rVV10 gives a freestanding sheet of 3R-MoTe$_2$ in No. 160 (2-layer slab) a cleavage energy E$_{cl}$ of 0.46 J m-2.